Calculated properties

Within r2SCAN on HSE06 geometries, Lu on Hf's site next to W on Hf's site in monoclinic HfO2 in P21/c (charge 0, spin 1/2, about C1 symmetry, nucleus: Lu with 7 O at 2.14 to 2.33 Å, part of the defect, 3.3 Å from the atom with the most spin) is found to have a site spin magnetisation (Voronoi-cell integration) of 0.001 electrons.
Within r2SCAN+rVV10, the band of the O-H stretch of OH bonded to Hf and Si (one mode per cell) at the reacting site before the step Hf-O-H* + TiCl4 → Hf-O-TiCl3* + HCl (earlier: HfCl4 binds at O-H and loses Cl as HCl, then H2O replaces the grafted group's Cl with OH, releasing HCl (three times)) on α-cristobalite SiO2(101) with 4.9 single silanols per nm² (1.6 nm² cell) is found to have a d_avg of the bonds involved in the stretching mode of 0.969 Å and a Cartesian interatomic force constant along the bond of 46.2 eV/Å².